First-principles data

optB88-vdW gives the rhombohedral C2 Nb1 Zr1(11-20) surface (R-3m) (slab thickness = 9.6 Å) a density of states within about 0.2 eV of the Fermi level of 0.390 states/eV per atom.
DFT (PBEsol) gives the rhombohedral N2 Si1 Zn1(11-20) surface (R3m) (slab thickness = 6.1 Å) an ionization potential of 5.69 eV.
MS2 gives tetragonal As1 Co1 Li1 (P4/nmm) a density of states within about 0.4 eV of the Fermi level of 0.486 states/eV per atom.
PET-OMat-S+D3(BJ) (machine-learned potential) gives monoclinic ordered SnTe0.5S0.5Se (P2/m) a formation energy of -0.32 eV/atom.
PET-OMAD-S (machine-learned potential) predicts that the orthorhombic Te(1 0 0) surface (Cmmm) (slab thickness = 6.8 Å) has a surface energy of 0.20 J/m2.
DFT (PBEsol) gives a neutral niobium-on-platinum antisite defect (NbPt) in tetragonal Nb2 Pt1 Ru1 (P4/mmm) (32-atom simulation cell) a density of states within about 0.4 eV of the Fermi level of 0.775 states/eV per atom.
DFT (PBE) gives monoclinic Al3 Ga1 N6 Sc2 (C2/m) a volume of 9.8 Å³/atom.
DFT (PBE) gives arsenic replacing silicon (AsSi) (next to 3 Ni and 6 Pd) in trigonal Ge1 Ni3 Pd3 Si2 (P3) (1 in every 6 substituted) a lattice constant a of 6.208 Å, a lattice constant c of 3.573 Å, a mean distance from the doped site to its 9 nearest neighbours of 2.543 Å and a change in volume per atom of 1.038 %.